First-principles data

r2SCAN+rVV10 gives sodium lanthanum gold arsenide (NaLaAu₂As₂) (Pnnm, no. 58) a net magnetic moment μ of 0.00 μ_B/atom.